Calculated properties

Pt4NiCu5 [C2/m], (110) surface, 10.9 Å film
functional: PBEsol
work function: 5.17 eV